Relaxed structures from a DFT study of interstitial Zr at the Frank partial of interstitial type in Si (Fd-3m)

They can include metastable forms and reference structures, such as a clean host or a free molecule. Learned potentials proposed many of the starting structures, and made any amorphous part.

The defect in the dipole's cell (Si624Zr, charge +1, net moment 1 μB), relaxed in r2SCAN:
625
Lattice="20.0514 -20.3168 -0.0005 20.2121 20.3168 -0.0013 0 0 15.3992" pbc="T T T"
Si 25.353 -12.403 0.012
Si 25.37 -10.063 0.042
Si 18.652 -9.758 0.015
Si 14.121 -9.159 0.005
Si 20.903 -9.007 0.03
Si 14.14 -6.769 0.039
Si 23.298 5.955 0.029
Si 18.799 9.018 0.027
Si 21.042 9.781 0.004
Si 14.33 10.032 0.048
Si 14.351 12.374 0.019
Si 27.654 -9.548 0.082
Si 27.664 -7.173 0.087
Si 20.933 -6.655 0.061
Si 29.953 -6.709 0.064
Si 23.216 -5.964 0.075
Si 16.375 -5.9 0.057
Si 29.97 -4.366 0.106
Si 23.264 -3.581 0.104
Si 16.386 -3.522 0.102
Si 25.56 -2.865 0.12
Si 11.805 -2.81 0.113
Si 18.662 -2.74 0.103
Si 18.668 -0.367 0.147
Si 20.919 0.39 0.118
Si 20.998 2.763 0.084
Si 14.161 2.881 0.149
Si 27.764 3.089 0.076
Si 16.444 3.596 0.116
Si 23.26 3.576 0.06
Si 16.492 5.97 0.081
Si 9.777 6.549 0.118
Si 18.767 6.669 0.057
Si 12.046 7.114 0.102
Si 12.05 9.487 0.082
Si 25.371 -0.428 0.166
Si 9.754 4.155 0.166
Si 14.174 0.464 0.261
Si 11.913 -0.298 0.417
Si 27.386 0.743 0.588
Si 8.302 -1.334 1.476
Si 6.015 -1.133 1.605
Zr 29.275 -0.7 1.687
Si 5.952 1.128 1.661
Si 33.608 1.103 1.722
Si 31.302 1.316 1.667
Si 22.091 18.355 1.745
Si 19.741 -19.147 1.774
Si 6.39 -4.755 1.843
Si 8.509 -3.628 1.84
Si 35.846 -1.961 1.79
Si 33.722 -1.157 1.758
Si 3.842 1.958 1.752
Si 37.804 1.977 1.768
Si 22.134 16.015 1.841
Si 19.944 19.16 1.773
Si 24.113 -16.06 1.875
Si 17.555 -15.997 1.857
Si 19.75 -15.202 1.868
Si 26.439 -13.257 1.936
Si 13.07 -13.208 1.88
Si 19.753 -12.87 1.902
Si 15.259 -12.234 1.897
Si 21.988 -12.142 1.917
Si 15.274 -9.874 1.927
Si 10.814 -9.55 1.892
Si 17.505 -9.019 1.943
Si 10.861 -7.176 1.886
Si 33.351 -4.773 1.917
Si 35.636 -4.266 1.885
Si 31.148 3.657 1.865
Si 6.357 4.737 1.896
Si 33.29 4.774 1.858
Si 26.647 6.252 1.917
Si 28.829 7.275 1.884
Si 22.189 9.051 1.933
Si 28.886 9.641 1.885
Si 24.412 9.921 1.914
Si 17.714 12.146 1.919
Si 24.429 12.273 1.885
Si 19.944 12.886 1.896
Si 13.267 13.219 1.948
Si 26.616 13.238 1.865
Si 19.943 15.216 1.863
Si 28.744 -10.458 2.013
Si 22.016 -9.806 1.951
Si 24.293 -9.182 1.968
Si 31.023 -7.56 2.017
Si 24.328 -6.816 1.993
Si 17.526 -6.658 1.978
Si 26.612 -6.201 2.008
Si 12.985 -6.024 1.967
Si 19.789 -5.882 1.989
Si 26.701 -3.784 2.019
Si 12.973 -3.591 2.028
Si 19.821 -3.52 2.024
Si 29.051 -3.35 2.036
Si 22.108 -2.78 2.029
Si 15.234 -2.739 2.036
Si 22.013 -0.404 2.047
Si 24.221 0.4 2.048
Si 17.584 2.796 2.044
Si 24.398 2.813 1.989
Si 19.866 3.536 2.019
Si 26.584 3.886 1.95
Si 19.906 5.899 1.985
Si 13.11 6.187 2.031
Si 22.161 6.692 1.964
Si 15.388 6.813 2.005
Si 8.693 7.482 2.028
Si 15.416 9.174 1.975
Si 17.688 9.811 1.951
Si 10.969 10.393 2.013
Si 17.563 0.42 2.099
Si 10.787 3.149 2.126
Si 13.068 3.784 2.066
Si 15.301 -0.346 2.161
Si 10.875 0.715 2.419
Si 27.432 0.852 3.178
Si 8.825 -0.065 3.339
Si 5.035 -1.92 3.551
Si 7.149 1.597 3.581
Si 34.648 1.934 3.627
Si 20.753 -18.341 3.701
Si 32.592 -1.644 3.714
Si 2.88 -1.153 3.66
Si 36.856 -1.15 3.703
Si 30.977 0.083 3.709
Si 2.84 1.158 3.676
Si 36.807 1.165 3.684
Si 18.941 18.352 3.703
Si 20.825 -15.999 3.787
Si 23.042 -15.262 3.802
Si 16.46 -15.227 3.785
Si 16.43 -12.903 3.818
Si 23.076 -12.949 3.839
Si 18.645 -12.094 3.83
Si 11.961 -10.21 3.819
Si 9.712 -6.529 3.804
Si 5.185 -4.208 3.759
Si 9.731 -4.141 3.788
Si 27.785 3.132 3.81
Si 7.439 3.88 3.818
Si 29.951 4.244 3.789
Si 34.5 4.229 3.775
Si 29.985 6.62 3.803
Si 32.127 7.746 3.805
Si 27.738 10.275 3.819
Si 21.054 12.12 3.825
Si 27.787 12.636 3.797
Si 16.625 12.944 3.842
Si 23.262 12.936 3.808
Si 16.658 15.258 3.81
Si 23.229 15.255 3.771
Si 18.868 16.01 3.785
Si 25.356 -12.396 3.861
Si 25.375 -10.054 3.892
Si 18.658 -9.751 3.864
Si 27.66 -9.531 3.93
Si 14.124 -9.155 3.854
Si 20.91 -8.999 3.878
Si 27.671 -7.149 3.937
Si 14.142 -6.765 3.888
Si 20.946 -6.644 3.908
Si 16.379 -5.897 3.907
Si 23.232 -5.949 3.918
Si 32.271 -3.934 3.853
Si 23.303 -3.561 3.94
Si 25.616 -2.829 3.932
Si 25.481 -0.376 3.891
Si 21.016 2.76 3.947
Si 23.281 3.566 3.932
Si 23.31 5.946 3.894
Si 16.493 5.971 3.933
Si 18.769 6.669 3.91
Si 25.528 6.861 3.89
Si 18.799 9.019 3.878
Si 25.564 9.238 3.855
Si 12.049 9.489 3.938
Si 21.043 9.781 3.858
Si 14.329 10.032 3.9
Si 14.351 12.373 3.873
Si 29.956 -6.647 3.972
Si 29.972 -4.281 4.006
Si 16.392 -3.519 3.952
Si 11.804 -2.811 3.964
Si 18.671 -2.738 3.954
Si 18.7 -0.366 4.019
Si 20.967 0.388 4.006
Si 14.162 2.882 4
Si 16.445 3.597 3.969
Si 9.753 4.156 4.017
Si 9.776 6.55 3.969
Si 12.044 7.115 3.954
Si 14.173 0.464 4.114
Si 28.81 -0.748 4.213
Si 11.912 -0.298 4.269
Si 8.296 -1.333 5.326
Si 6.009 -1.132 5.454
Si 5.945 1.128 5.511
Si 31.522 1.431 5.546
Si 19.744 -19.144 5.624
Si 35.903 -1.972 5.642
Si 33.807 -1.131 5.616
Si 33.781 1.137 5.581
Si 3.835 1.959 5.602
Si 37.808 1.981 5.621
Si 22.089 18.358 5.596
Si 19.942 19.163 5.626
Si 24.111 -16.059 5.724
Si 17.553 -15.993 5.707
Si 19.749 -15.201 5.716
Si 13.086 -13.187 5.729
Si 15.27 -12.22 5.747
Si 10.813 -9.562 5.745
Si 10.861 -7.185 5.738
Si 6.389 -4.754 5.694
Si 35.648 -4.268 5.739
Si 8.508 -3.627 5.69
Si 31.175 3.716 5.707
Si 6.356 4.738 5.746
Si 33.308 4.806 5.707
Si 28.835 7.239 5.745
Si 28.887 9.616 5.743
Si 24.428 12.275 5.74
Si 19.943 12.888 5.747
Si 26.615 13.24 5.718
Si 19.944 15.218 5.713
Si 22.133 16.019 5.69
Si 26.439 -13.255 5.786
Si 19.753 -12.869 5.752
Si 21.989 -12.141 5.766
Si 15.281 -9.864 5.776
Si 22.016 -9.805 5.8
Si 24.293 -9.18 5.817
Si 17.512 -9.011 5.792
Si 24.324 -6.814 5.843
Si 17.535 -6.649 5.826
Si 12.985 -6.028 5.817
Si 19.801 -5.874 5.837
Si 33.359 -4.769 5.775
Si 26.703 3.66 5.849
Si 19.91 5.897 5.837
Si 26.706 6.094 5.801
Si 22.166 6.687 5.82
Si 22.19 9.048 5.787
Si 15.416 9.174 5.826
Si 17.687 9.813 5.801
Si 24.411 9.924 5.777
Si 17.714 12.147 5.769
Si 13.272 13.224 5.802
Si 28.744 -10.451 5.861
Si 31.028 -7.556 5.887
Si 26.605 -6.197 5.858
Si 26.651 -3.779 5.888
Si 12.973 -3.594 5.878
Si 19.841 -3.509 5.867
Si 22.14 -2.776 5.87
Si 15.236 -2.74 5.885
Si 22.18 -0.399 5.901
Si 24.467 0.391 5.911
Si 17.589 2.794 5.895
Si 24.46 2.785 5.85
Si 19.873 3.534 5.872
Si 13.067 3.784 5.916
Si 13.109 6.186 5.881
Si 15.387 6.813 5.855
Si 8.692 7.487 5.877
Si 10.969 10.396 5.871
Si 28.967 -3.319 6.026
Si 15.303 -0.348 6.011
Si 17.567 0.419 5.95
Si 10.786 3.149 5.975
Si 10.871 0.715 6.269
Si 29.026 -0.953 6.523
Si 8.82 -0.063 7.188
Si 30.984 0.05 7.343
Si 5.031 -1.918 7.402
Si 7.144 1.597 7.431
Si 32.628 -1.621 7.538
Si 2.876 -1.15 7.514
Si 2.835 1.161 7.529
Si 34.711 1.948 7.517
Si 20.747 -18.34 7.559
Si 20.823 -15.998 7.638
Si 16.462 -15.222 7.637
Si 5.184 -4.205 7.609
Si 9.731 -4.144 7.637
Si 36.869 -1.148 7.571
Si 36.851 1.166 7.561
Si 34.504 4.238 7.631
Si 27.788 12.63 7.646
Si 23.227 15.261 7.621
Si 18.873 16.011 7.637
Si 18.95 18.352 7.564
Si 23.041 -15.262 7.652
Si 16.433 -12.9 7.669
Si 23.075 -12.948 7.689
Si 25.356 -12.395 7.711
Si 18.646 -12.095 7.681
Si 11.959 -10.224 7.671
Si 25.375 -10.052 7.742
Si 18.656 -9.754 7.714
Si 14.123 -9.16 7.705
Si 20.905 -9.006 7.728
Si 14.143 -6.768 7.737
Si 9.712 -6.532 7.653
Si 32.278 -3.907 7.696
Si 7.437 3.881 7.667
Si 29.957 4.186 7.659
Si 23.324 5.928 7.742
Si 29.982 6.577 7.662
Si 25.553 6.814 7.728
Si 32.123 7.728 7.658
Si 18.798 9.019 7.727
Si 25.576 9.206 7.695
Si 21.041 9.782 7.706
Si 27.739 10.267 7.668
Si 21.053 12.121 7.674
Si 14.354 12.373 7.725
Si 16.627 12.944 7.695
Si 23.258 12.944 7.657
Si 16.664 15.257 7.664
Si 27.66 -9.528 7.781
Si 27.667 -7.144 7.79
Si 20.936 -6.655 7.76
Si 29.953 -6.643 7.838
Si 23.217 -5.968 7.772
Si 16.381 -5.898 7.755
Si 23.264 -3.59 7.802
Si 16.397 -3.519 7.799
Si 25.553 -2.886 7.822
Si 11.804 -2.813 7.813
Si 18.68 -2.738 7.798
Si 21.02 0.381 7.829
Si 21.037 2.754 7.792
Si 27.901 2.834 7.768
Si 14.161 2.879 7.847
Si 23.31 3.546 7.78
Si 16.444 3.596 7.816
Si 16.492 5.97 7.781
Si 9.774 6.551 7.817
Si 18.767 6.669 7.758
Si 12.044 7.113 7.803
Si 12.05 9.486 7.789
Si 14.329 10.032 7.751
Si 29.982 -4.271 7.916
Si 25.549 -0.461 7.892
Si 18.733 -0.367 7.85
Si 9.751 4.156 7.865
Si 14.17 0.462 7.959
Si 11.91 -0.3 8.116
Si 27.805 0.298 8.122
Si 8.296 -1.333 9.174
Si 6.009 -1.131 9.303
Si 31.428 1.346 9.301
Si 5.943 1.129 9.362
Si 33.709 1.134 9.4
Si 19.752 -19.144 9.494
Si 6.388 -4.754 9.542
Si 8.507 -3.627 9.538
Si 35.887 -1.966 9.5
Si 33.788 -1.128 9.47
Si 3.832 1.958 9.456
Si 37.82 1.982 9.5
Si 22.133 16.024 9.54
Si 22.089 18.361 9.453
Si 19.942 19.164 9.489
Si 24.11 -16.06 9.574
Si 17.553 -15.992 9.56
Si 19.749 -15.201 9.569
Si 26.438 -13.255 9.635
Si 13.08 -13.204 9.581
Si 19.753 -12.87 9.603
Si 15.264 -12.229 9.597
Si 21.988 -12.143 9.617
Si 15.277 -9.871 9.627
Si 10.812 -9.567 9.594
Si 17.507 -9.017 9.642
Si 10.862 -7.189 9.586
Si 33.359 -4.763 9.615
Si 35.647 -4.265 9.588
Si 31.184 3.653 9.56
Si 6.355 4.738 9.595
Si 33.301 4.785 9.566
Si 26.715 6.058 9.649
Si 28.833 7.226 9.593
Si 22.19 9.046 9.629
Si 28.887 9.606 9.591
Si 17.686 9.812 9.649
Si 24.412 9.919 9.607
Si 17.716 12.146 9.619
Si 24.428 12.272 9.579
Si 19.943 12.889 9.596
Si 13.27 13.228 9.649
Si 26.615 13.239 9.564
Si 19.946 15.218 9.564
Si 28.744 -10.453 9.711
Si 22.014 -9.808 9.651
Si 24.29 -9.184 9.669
Si 31.028 -7.562 9.737
Si 24.317 -6.82 9.696
Si 17.528 -6.655 9.677
Si 26.6 -6.21 9.718
Si 12.985 -6.03 9.665
Si 19.792 -5.881 9.688
Si 26.636 -3.799 9.748
Si 12.974 -3.595 9.725
Si 19.825 -3.518 9.722
Si 22.115 -2.787 9.73
Si 15.237 -2.741 9.731
Si 17.59 2.792 9.738
Si 24.464 2.757 9.708
Si 19.873 3.532 9.709
Si 26.727 3.606 9.699
Si 19.909 5.895 9.68
Si 13.11 6.178 9.726
Si 22.166 6.685 9.658
Si 15.386 6.811 9.702
Si 8.691 7.485 9.726
Si 15.417 9.171 9.674
Si 10.97 10.39 9.72
Si 28.92 -3.186 9.835
Si 22.138 -0.409 9.771
Si 15.307 -0.348 9.849
Si 17.574 0.417 9.78
Si 24.409 0.359 9.798
Si 10.785 3.148 9.822
Si 13.066 3.779 9.762
Si 10.87 0.714 10.115
Si 28.81 -0.732 10.199
Si 8.822 -0.064 11.035
Si 30.854 0.038 11.125
Si 5.036 -1.917 11.253
Si 7.146 1.596 11.278
Si 20.753 -18.34 11.422
Si 32.539 -1.617 11.356
Si 2.882 -1.151 11.368
Si 36.851 -1.149 11.428
Si 2.84 1.159 11.388
Si 36.798 1.164 11.411
Si 34.638 1.929 11.355
Si 18.937 18.352 11.422
Si 20.824 -15.998 11.49
Si 23.042 -15.262 11.503
Si 16.457 -15.229 11.492
Si 16.427 -12.907 11.52
Si 23.075 -12.949 11.54
Si 18.641 -12.1 11.531
Si 11.958 -10.227 11.521
Si 9.712 -6.531 11.5
Si 5.184 -4.205 11.458
Si 9.732 -4.143 11.484
Si 32.267 -3.912 11.532
Si 7.438 3.88 11.516
Si 29.95 4.169 11.5
Si 34.498 4.226 11.487
Si 29.984 6.566 11.509
Si 25.539 6.832 11.547
Si 32.121 7.724 11.506
Si 25.569 9.219 11.528
Si 21.039 9.783 11.55
Si 27.738 10.269 11.511
Si 21.052 12.121 11.521
Si 27.787 12.631 11.492
Si 16.629 12.943 11.544
Si 23.258 12.945 11.497
Si 16.665 15.256 11.511
Si 23.227 15.262 11.467
Si 18.872 16.01 11.487
Si 25.356 -12.397 11.562
Si 25.375 -10.054 11.593
Si 18.651 -9.759 11.565
Si 27.661 -9.535 11.633
Si 14.12 -9.163 11.554
Si 20.901 -9.011 11.579
Si 27.664 -7.154 11.641
Si 14.14 -6.771 11.588
Si 20.929 -6.66 11.611
Si 23.209 -5.975 11.625
Si 16.376 -5.901 11.606
Si 21.018 2.756 11.636
Si 23.288 3.553 11.612
Si 23.313 5.934 11.582
Si 16.491 5.969 11.628
Si 18.765 6.669 11.602
Si 12.047 7.1 11.648
Si 18.797 9.019 11.574
Si 12.055 9.468 11.629
Si 14.331 10.029 11.597
Si 14.357 12.37 11.568
Si 29.938 -6.614 11.654
Si 29.959 -4.221 11.706
Si 23.25 -3.598 11.657
Si 16.388 -3.522 11.65
Si 25.538 -2.895 11.683
Si 11.805 -2.813 11.66
Si 18.666 -2.741 11.65
Si 18.697 -0.369 11.698
Si 20.964 0.382 11.674
Si 27.876 2.834 11.666
Si 14.16 2.879 11.695
Si 16.442 3.595 11.66
Si 9.752 4.154 11.714
Si 9.775 6.547 11.666
Si 25.495 -0.471 11.777
Si 14.171 0.462 11.802
Si 11.911 -0.3 11.961
Si 27.742 0.287 12.072
Si 8.302 -1.332 13.023
Si 31.331 1.334 13.108
Si 6.015 -1.132 13.154
Si 5.953 1.128 13.213
Si 19.728 -19.146 13.342
Si 35.831 -1.962 13.343
Si 33.711 -1.138 13.297
Si 33.629 1.124 13.251
Si 3.845 1.958 13.306
Si 37.786 1.977 13.346
Si 22.091 18.357 13.303
Si 19.944 19.161 13.337
Si 24.112 -16.06 13.424
Si 17.552 -15.997 13.41
Si 19.748 -15.203 13.419
Si 13.074 -13.208 13.431
Si 15.26 -12.233 13.448
Si 10.812 -9.563 13.441
Si 10.86 -7.185 13.435
Si 6.39 -4.752 13.39
Si 35.641 -4.268 13.431
Si 8.509 -3.626 13.387
Si 31.159 3.652 13.416
Si 6.356 4.736 13.445
Si 33.292 4.777 13.417
Si 28.832 7.237 13.433
Si 28.886 9.615 13.436
Si 24.403 9.937 13.44
Si 24.425 12.284 13.42
Si 19.944 12.886 13.446
Si 26.615 13.243 13.409
Si 19.945 15.216 13.414
Si 22.134 16.017 13.392
Si 26.438 -13.258 13.485
Si 19.75 -12.872 13.453
Si 21.986 -12.145 13.468
Si 15.274 -9.874 13.477
Si 22.013 -9.809 13.501
Si 24.29 -9.186 13.52
Si 17.504 -9.02 13.493
Si 31.03 -7.586 13.538
Si 24.317 -6.821 13.547
Si 17.524 -6.658 13.528
Si 12.984 -6.029 13.515
Si 19.787 -5.884 13.539
Si 33.357 -4.774 13.451
Si 24.419 2.784 13.548
Si 26.652 3.711 13.5
Si 19.902 5.9 13.527
Si 26.684 6.129 13.478
Si 22.156 6.693 13.5
Si 22.185 9.053 13.475
Si 15.417 9.172 13.524
Si 17.688 9.811 13.5
Si 10.972 10.374 13.545
Si 17.716 12.145 13.47
Si 13.269 13.218 13.489
Si 28.744 -10.462 13.56
Si 26.602 -6.214 13.57
Si 26.648 -3.799 13.595
Si 12.971 -3.595 13.576
Si 19.816 -3.521 13.574
Si 22.103 -2.787 13.582
Si 15.232 -2.742 13.583
Si 22.067 -0.408 13.609
Si 17.548 0.419 13.629
Si 24.304 0.383 13.616
Si 17.579 2.794 13.586
Si 19.86 3.537 13.555
Si 13.069 3.781 13.614
Si 13.111 6.181 13.58
Si 15.388 6.811 13.553
Si 8.692 7.48 13.576
Si 28.952 -3.229 13.669
Si 15.292 -0.348 13.7
Si 10.787 3.148 13.673
Si 10.877 0.714 13.966
Si 28.762 -0.819 14.154
Si 8.828 -0.066 14.887
Si 30.872 0.008 14.972
Si 5.04 -1.921 15.102
Si 7.154 1.596 15.131
Si 32.534 -1.671 15.235
Si 2.887 -1.153 15.214
Si 2.843 1.158 15.228
Si 34.584 1.92 15.205
Si 20.757 -18.341 15.257
Si 20.825 -16 15.338
Si 16.456 -15.233 15.339
Si 7.574 -7.677 15.34
Si 9.712 -6.527 15.349
Si 5.187 -4.209 15.308
Si 9.732 -4.14 15.335
Si 36.832 -1.152 15.261
Si 36.759 1.161 15.257
Si 34.495 4.221 15.332
Si 23.23 15.254 15.32
Si 18.866 16.01 15.335
Si 18.924 18.353 15.259
Si 23.042 -15.264 15.352
Si 23.073 -12.952 15.389
Si 16.424 -12.909 15.369
Si 18.64 -12.1 15.381
Si 11.958 -10.216 15.37
Si 32.259 -3.969 15.377
Si 7.44 3.881 15.367
Si 29.941 4.212 15.352
Si 29.983 6.6 15.36
Si 25.507 6.893 15.377
Si 32.123 7.737 15.355
Si 25.554 9.26 15.366
Si 27.736 10.281 15.355
Si 21.054 12.119 15.373
Si 16.625 12.945 15.392
Si 23.263 12.935 15.353
Si 16.656 15.259 15.36
